Calculated properties

Compound  Space group  Functional  Result
B2In2PAs3  #8  r2SCAN meta-GGA  average distance from In to its 4 nearest neighbors 2.522 angstrom
AlInGa4P2Sb4  Cm  r2SCAN meta-GGA  average distance from In to its 4 nearest neighbors 2.746 angstrom; average distance from Al to its 4 nearest neighbors 2.628 angstrom
In2GaAl3As4Sb2  #8  r2SCAN meta-GGA  average distance from In to its 4 nearest neighbors 2.675 angstrom; average distance from Ga to its 4 nearest neighbors 2.542 angstrom
Li2In2SeS3  #5  r2SCAN meta-GGA  average distance from In to its 4 nearest neighbors 2.506 angstrom
MgCu2In2S5  #8  HSE06 hybrid DFT  average distance from In to its 4 nearest neighbors 2.479 angstrom
Au2In7Sn  #1  r2SCAN meta-GGA  average distance from In to its 4 nearest neighbors 2.990 angstrom
Ga3AlInBi3Sb2  P1  r2SCAN meta-GGA  average distance from In to its 4 nearest neighbors 2.882 angstrom
AlIn2GaTe2SeS  #8  r2SCAN+D3(BJ)  average distance from In to its 4 nearest neighbors 2.725 angstrom; average distance from Al to its 4 nearest neighbors 2.488 angstrom
Au2In5Sn3  #1  r2SCAN meta-GGA  average distance from In to its 4 nearest neighbors 2.970 angstrom
AlIn3PAsSb2  #8  r2SCAN meta-GGA  average distance from In to its 4 nearest neighbors 2.720 angstrom; average distance from Al to its 4 nearest neighbors 2.553 angstrom
In2GaAlP2As2  #8  HSE06 hybrid DFT  average distance from In to its 4 nearest neighbors 2.562 angstrom; average distance from Ga to its 4 nearest neighbors 2.473 angstrom
InGaScAsS3  #8  r2SCAN meta-GGA  average distance from In to its 4 nearest neighbors 2.544 angstrom
InGa2AlP3Sb  #8  HSE06 hybrid DFT  average distance from In to its 4 nearest neighbors 2.586 angstrom; average distance from Ga to its 4 nearest neighbors 2.460 angstrom
ZnIn2Te2Se2  #5  HSE06 hybrid DFT  average distance from In to its 4 nearest neighbors 2.707 angstrom
ordered In0.5Ga0.5P  #65  r2SCAN meta-GGA  average distance from In to its 4 nearest neighbors 2.548 angstrom
Al2InGaTe2SeS  #8  r2SCAN+D3(BJ)  average distance from In to its 4 nearest neighbors 2.708 angstrom; average distance from Al to its 4 nearest neighbors 2.513 angstrom